DFT results

formula, symmetry, case, functional, remark, principal ¹⁷O hyperfine value (smallest in size) [MHz], principal ¹⁷O hyperfine value (middle in size) [MHz], principal ¹⁷O hyperfine value (largest in size) [MHz], core-polarization part of the isotropic ¹⁷O hyperfine coupling [MHz]
ferroelectric orthorhombic HfO₂, -, "silicon-magnesium pair (Si_Hf–Mg_Hf), charge -3, spin 1/2, about C1 symmetry, nucleus: O with 1 Si at 1.70 Å and 2 Hf at 2.08 to 2.23 Å, 1.7 Å from the atom with the most spin", HSE, the electron may be partly the host's own, -36.6, -37.1, -57.3, 4.52
ordered Hf₀.₅Zr₀.₅O₂, Pc, "manganese at the hafnium position (Mn_Hf), polar orthorhombic phase, Hf and Zr in alternate (001) planes, charge -1, spin 2, about C1 symmetry, nucleus: O with 1 Mn at 1.97 Å, 1 Hf at 2.07 Å and 1 Zr at 2.20 Å, 1.97 Å from the atom with the most spin", HSE, -, -1.30, -2.26, 4.25, -0.91
corundum (Al₂O₃), -, "yttrium-lanthanum pair (Y_Al–La_Al), charge -1, spin 1/2, about C1 symmetry, nucleus: O with 3 Al at 1.80 to 2.00 Å and 1 La at 2.43 Å, 3.09 Å from the atom with the most spin", HSE, -, -54.5, -54.9, -65.5, 1.59
m-O₂Zr, -, "technetium at the zirconium position (Tc_Zr), charge +2, spin 1/2, about C1 symmetry, nucleus: O with 1 Tc at 1.98 Å and 2 Zr at 2.12 to 2.13 Å, 1.98 Å from the atom with the most spin", HSE, -, 1.77, 6.94, -9.39, 0.41